r2SCAN molecular dynamics run on hydroxylated monoclinic HfO2(001), with 7.6 bridging OH per nm², then modified (OH replaced by Br: 3.8 per nm²), recoil ejection of Br from the surface, Br knocked outward at 0° to the surface normal, starting 0.87 Å below the highest atom, 2 Br-Hf bonds to the substrate, 1.06 nm² supercell at 0 K (remark: not checked against measurements; the fragment may still share charge with the slab where its flight was stopped) finished: estimated asymptotic outward kinetic energy of Br for an initial recoil energy of 6.37 eV = 0.30 eV